First-principles data

formula & symmetry & method & calculated excess of the least direct gap over the band gap by DD-RSH-CAM [eV] \\
\hline
hexagonal KBeAs & No. 194 & DD-RSH-CAM with spin-orbit coupling & 0.03 \\
BeGeAs2 & I-42d & DD-RSH-CAM with spin-orbit coupling & 0.38 \\
Zn2GaTaN4 & I-42m & DD-RSH-CAM with spin-orbit coupling & 0.15 \\
monoclinic Cu2GaAlO4 & No. 10 & DD-RSH-CAM with spin-orbit coupling & 0.13 \\